Calculated properties

Task: estimate the r²SCAN result for HoMoO4Br (P-1).
Answer: ε_inf 3.78, lattice contribution to the permittivity ε_latt 6.30, optical refractive index 1.94, birefringence 0.097, normal-incidence reflectivity from ε_∞ 0.103 and electronic polarizability 14.1 Å³ per formula unit

Q: What does r2SCAN+U and HSE06 give for SrMn(BO3)2 (R-3)?
A: The ε_inf is 3.92, the lattice contribution to the permittivity ε_latt is 6.14, the optical refractive index is 1.98, the birefringence is 0.311, the normal-incidence reflectivity from ε_∞ is 0.108 and the electronic polarizability is 12.8 Å³ per formula unit.